GW (G0W0 from HSE06) gives MoTeSe (Cm) a theoretical band gap of 1.31 eV. PBEsol gives GaAl3N2P2 (Cmm2) (remark: without LO-TO splitting) a highest optical phonon frequency at Γ of 554 1/cm. LDA gives chalcopyrite CuGaSe$_2$ a theoretical direct band gap of 0.147 eV. As measured, CuGaSe2 (I-42d) has a band gap of 1.68 eV (chalcopyrite, 300 K). MACE-MPA-0 (machine-learned potential) gives rubidium cadmium bromide (Rb$_2$CdBr$_4$) (I4/mmm) a heat of formation of -1.52 eV/atom. r2SCAN+D4 gives potassium lanthanum oxide (KLaO$_2$) (P6$_3$/mmc) a lowest zone-centre optic mode frequency (negative when imaginary) of 37.33 1/cm, an average high-frequency dielectric constant of 3.473, a static refractive index n(0) averaged over directions of 1.863 and an optical anisotropy Δn (n$_e$ − n$_o$) of -0.194. r2SCAN gives zinc molybdenum oxide (ZnMoO$_4$) (I4$_1$/a) a cell length a of 4.789 Å, a crystal density of 5.550 g cm⁻³, an average nearest-neighbor distance of 1.827 Å, a minimum first-shell distance around O of 1.786 Å and a largest O–ligand distance in the first coordination shell of 1.786 Å. In the lab, ZnMoO4 (P-1) shows a density of 4.34 g/cm³. PBEsol gives yttrium lutetium oxide (YLuO$_3$) (Pnma) a V/N of 13.3 Å³ per atom. mBJ gives AlB2N2P (I-4m2) a theoretical direct band gap of 2.273 eV. r2SCAN predicts that intermetallic LaAuGa$_2$ (R$\bar{3}$m) has a bulk resistivity at room temperature of 27.0 μΩ cm. HSE06 gives niobium molybdenum vanadium silicide (NbMo$_2$VSi$_4$) (Pmm2) a theoretical band gap of 0.00 eV. mBEEF predicts that intermetallic MoPt$_2$Cu (Pmmm) has an electronic DOS in a window of about ±0.2 eV centered on the Fermi energy of 0.657 states/eV per atom and an average electron speed at the Fermi level of 4.926 10⁵ m/s. MS-PBEl gives intermetallic TaMo$_2$ (Cmcm) a theoretical band gap of 0.00 eV.